Computed values

| formula | system | theory | remark | result |
|---|---|---|---|---|
| OH-terminated anatase TiO₂(001) (4.7 terminal OH nm⁻²) | Ti atom (in C7H11NTi; bonded to N and 5 C, and to 2 O of the surface) of the adsorbed product of the step O-H* + O-Ti(C5H5)(NMe2)2* → (O)2Ti(C5H5)(NMe2)* + HNMe2 (earlier: TiCp(NMe2)3 binds at O-H and loses NMe2 as HNMe2), adsorbate coverage of 0.78 per nm² | PBEsol ΔSCF on r2SCAN+rVV10 geometries | not checked against measurements; the real surface's full reconstruction is left out; the product may have lower forms; less sure for a transition metal in a compound | core-level Ti 2p3/2 binding-energy shift (relative to Ti bonded to 3 N and 5 C in gaseous TiCp(NMe2)3) 1.17 eV |
| clean TiN(100) slab | surface Ti atom (bonded to 5 N, and to Cl of the adsorbate; 0.1 Å below the adsorbate-free surface's top heavy atom; one of 2 alike) beside intact adsorbed AlMeCl2, adsorbate coverage of 0.86 per nm² | RPBE ΔSCF on r2SCAN+rVV10 geometries | its lab check passed, but had no case like this | core-level Ti 2p3/2 binding-energy shift (relative to the substrate's own line) 0.05 eV |
| clean α-Al₂O₃(0001) | Ti atom (bonded to 4 Br, and to 3 O of the surface) of intact adsorbed TiBr4, adsorbate coverage of 0.73 per nm² | PBEsol ΔSCF on r2SCAN+rVV10 geometries | not checked against measurements; partly dissociated, with a bond stretched by over 18%; less sure, as electrons probably drifted into a level that the hole pulls down; less sure for a transition metal in a compound | core-level Ti 2p3/2 binding-energy shift (relative to Ti bonded to 4 Br in gaseous TiBr4) -1.12 eV |
| TiSi₂(001) (Strukturbericht C54, clean surface) | surface Ti atom (bonded to H and 8 Si, and to C and Zn of the adsorbate; 0.1 Å above the adsorbate-free surface's top heavy atom; one of 2 alike) beside intact adsorbed ZnMe2, adsorbate coverage of 0.64 per nm² | PBEsol ΔSCF on r2SCAN+rVV10 geometries | its lab check passed, but had no case like this; the thin slab distorts; the surface is metastable, as it has a lower form | core-level Ti 2p3/2 binding-energy shift (relative to the substrate's own line) 0.68 eV |